Calculations on Ba$_{3}$Si(BF$_{4}$)$_{4}$F$_{6}$ (space group P1) with G0W0 from r2SCAN yield a computed smallest vertical QP gap minus fundamental QP gap (G₀W₀ without e–h interaction) of 0.00 eV. Calculations on C$_{28}$H$_{26}$O$_{4}$N$_{8}$S$_{14}$ (space group P$\bar{1}$) with G0W0 from r2SCAN yield a computed smallest vertical QP gap minus fundamental QP gap (G₀W₀ without e–h interaction) of 0.31 eV. With G0W0 from r2SCAN, we obtain for Be$_{2}$AlPN$_{4}$ (space group I$\bar{4}$2m) a computed smallest vertical QP gap minus fundamental QP gap (G₀W₀ without e–h interaction) of 0.11 eV. With G0W0 from r2SCAN, we obtain for tetragonal perovskite barium titanium oxide a computed smallest vertical QP gap minus fundamental QP gap (G₀W₀ without e–h interaction) of 0.49 eV. Calculations on caesium antimony bromide (space group P$\bar{3}$m1) with G0W0 from r2SCAN yield a computed smallest vertical QP gap minus fundamental QP gap (G₀W₀ without e–h interaction) of 0.05 eV. Calculations on ordered In$_{0.2}$Al$_{0.8}$N (space group P2$_{1}$) with G0W0 from r2SCAN yield a computed smallest vertical QP gap minus fundamental QP gap (G₀W₀ without e–h interaction) of 0.00 eV. Calculations on Ba10(PO4)6S (space group P-3) with G0W0 from r2SCAN yield a computed smallest vertical QP gap minus fundamental QP gap (G₀W₀ without e–h interaction) of 0.00 eV. Calculations on Rb$_{3}$YNb$_{2}$O$_{8}$ (space group P$\bar{3}$m1) with G0W0 from r2SCAN yield a computed smallest vertical QP gap minus fundamental QP gap (G₀W₀ without e–h interaction) of 0.08 eV. Calculations on Ge3SiO8 (space group C2/m) with G0W0 from r2SCAN yield a computed smallest vertical QP gap minus fundamental QP gap (G₀W₀ without e–h interaction) of 0.00 eV. Calculations on SrHgSb2O7 (space group Imma) with G0W0 from r2SCAN yield a computed smallest vertical QP gap minus fundamental QP gap (G₀W₀ without e–h interaction) of 0.21 eV. With G0W0 from r2SCAN, we obtain for Ba3V2O8 (space group R-3m) a computed smallest vertical QP gap minus fundamental QP gap (G₀W₀ without e–h interaction) of 0.19 eV. Calculations on cubic perovskite caesium magnesium fluoride with G0W0 from r2SCAN yield a computed smallest vertical QP gap minus fundamental QP gap (G₀W₀ without e–h interaction) of 0.00 eV. With G0W0 from r2SCAN, we obtain for strontium tetraborate (space group P4$_{1}$2$_{1}$2) a computed smallest vertical QP gap minus fundamental QP gap (G₀W₀ without e–h interaction) of 0.36 eV. Calculations on alpha-silver vanadium trioxide with G0W0 from r2SCAN yield a computed smallest vertical QP gap minus fundamental QP gap (G₀W₀ without e–h interaction) of 0.02 eV. With G0W0 from r2SCAN, we obtain for LiInSnP$_{2}$S (space group Pca2$_{1}$) a computed smallest vertical QP gap minus fundamental QP gap (G₀W₀ without e–h interaction) of 0.00 eV. Calculations on LiLuScTaO$_{6}$ (space group Pm) with G0W0 from r2SCAN yield a computed smallest vertical QP gap minus fundamental QP gap (G₀W₀ without e–h interaction) of 0.00 eV. Calculations on NbSbO$_{4}$ (space group P2$_{1}$/c) with G0W0 from r2SCAN yield a computed smallest vertical QP gap minus fundamental QP gap (G₀W₀ without e–h interaction) of 0.04 eV. With G0W0 from r2SCAN, we obtain for quartz (silicon(IV) oxide) (space group P3$_{2}$21) a computed smallest vertical QP gap minus fundamental QP gap (G₀W₀ without e–h interaction) of 0.31 eV. With G0W0 from r2SCAN, we obtain for BaGe$_{2}$As$_{2}$ (space group P4$_{2}$mc) a computed smallest vertical QP gap minus fundamental QP gap (G₀W₀ without e–h interaction) of 0.23 eV. With G0W0 from r2SCAN, we obtain for RbSrNbO$_{4}$ (space group P2$_{1}$2$_{1}$2$_{1}$) a computed smallest vertical QP gap minus fundamental QP gap (G₀W₀ without e–h interaction) of 0.00 eV. Calculations on LiBe$_{4}$In$_{4}$Al$_{5}$Si$_{6}$N$_{20}$ (space group Pc) with G0W0 from r2SCAN yield a computed smallest vertical QP gap minus fundamental QP gap (G₀W₀ without e–h interaction) of 0.15 eV. Calculations on C$_{18}$H$_{16}$N$_{4}$S$_{2}$ (space group P2$_{1}$/c) with G0W0 from r2SCAN yield a computed smallest vertical QP gap minus fundamental QP gap (G₀W₀ without e–h interaction) of 0.29 eV. Calculations on Li$_{4}$Be$_{3}$O$_{5}$ (space group Imm2) with G0W0 from r2SCAN yield a computed smallest vertical QP gap minus fundamental QP gap (G₀W₀ without e–h interaction) of 0.02 eV. Calculations on C$_{20}$H$_{18}$O$_{2}$N$_{4}$ (space group C2/m) with G0W0 from r2SCAN yield a computed smallest vertical QP gap minus fundamental QP gap (G₀W₀ without e–h interaction) of 0.21 eV.